At the rev-vdW-DF2 level, the bond-breaking step MoCl4* → MoCl3* + Cl* on hydrogen-precovered molybdenum (110), 5.3 H nm⁻² (in-plane cell area 1.12 nm²) (remark: this method missed its lab check on clean surfaces' barriers; the barrier may be too low, as DFT didn't follow the whole path) shows an ETS relative to the gas-phase reactant of -5.43 eV and a TS energy shift, covered minus clean surface, gas-referenced of 0.14 eV.

At the r²SCAN+rVV10//rev-vdW-DF2 level, the reaction Ru(cymene)(chd)* → Ru(cyclo[CH2CHCHCHCHCH])(cymene)* + H* on Ru(0001) precovered with 3.8 NH per nm² (1.59 nm² cell, chd: 1,3-cyclohexadiene, cymene: p-cymene) (remark: the same calculation in rev-vdW-DF2 missed its lab check on clean surfaces' barriers; any barrier to entering the layer is left out) shows an ETS relative to the gas-phase reactant of -0.57 eV.